Simulation summary

Task: estimate the r²SCAN result for ordered Hg0.5Cd0.5P2 [Pc].
Answer: electronic permittivity by r2SCAN 10.14

Task: estimate the r²SCAN result for Tl4HSCl3 [R3m].
Answer: electronic permittivity by r2SCAN 5.36

Task: estimate the r²SCAN result for Ga3Te4Cl [Cm].
Answer: electronic permittivity by r2SCAN 7.54

Q: What does r²SCAN give for calcium thiocyanate [C2/m]?
A: The electronic permittivity by r2SCAN is 3.41.

Q: What does r²SCAN give for MgNa2GeS4 [Pc]?
A: The electronic permittivity by r2SCAN is 4.25.

Q: What does r²SCAN give for RuSr2H6 [Fm-3m]?
A: The electronic permittivity by r2SCAN is 4.03.

Task: estimate the r²SCAN result for MgBaSi [Pnma].
Answer: electronic permittivity by r2SCAN 20.54

Task: estimate the r²SCAN result for rubidium hydrogen selenide [P2_1/m].
Answer: electronic permittivity by r2SCAN 2.93